DFT results

With r2SCAN with HSE06 band edges, we obtain for Sn4Zn3BaO12 [Im-3, #204] a p-type pinning level above the valence band edge of 1.78 eV and an n-type doping limit below the CBM of -0.44 eV.
With r2SCAN with HSE06 band edges, we obtain for Cu3Tb3Sb4 [I-43d, #220] a p-type pinning level above the valence band edge of -0.68 eV and an n-type doping limit below the CBM of -0.09 eV.
With r2SCAN with HSE06 band edges, we obtain for PtSm2BaO5 [P4/mbm, #127] (remark: only lower bounds) a p-type pinning level above the valence band edge of 0.27 eV and an n-type doping limit below the CBM of 1.71 eV.
Calculations on defect chalcopyrite Al2ZnSe4 with r2SCAN with HSE06 band edges yield a p-type pinning level above the valence band edge of 0.90 eV and an n-type doping limit below the CBM of 0.43 eV.